Computed values

Formula & Space group & System & Theory & Lattice thermal conductivity [W/m-K] & Phonon thermal conductivity of the isotopically pure crystal [W/m-K] & κph with boundary scattering for 100 nm grains [W/m-K] & Lattice thermal diffusivity [mm²/s] & ρc_v [MJ/(m³ K)] & Mode-heat-capacity-weighted average anharmonic linewidth as a percentage of frequency \\
\hline
AgGaSeS & I2_12_12_1 & T/K = 300 & r2SCAN & 0.60 & 0.60 & 0.56 & 0.35 & 1.68 & 6.0 \\